DFT results

Q: What does r2SCAN give for CaLaH5 [R3m] (species: H2O)?
A: The energy release (−ΔE) on reactive uptake of H2O is 1.96 eV per molecule and the relative mass taken up as H2O in the first step is 9.8 %.